Computed values

When monoclinic Ce₈Pt₂ZrO₂₀ in C2/m is calculated with DFT (r2SCAN), the heat of formation is -3.26 eV per atom.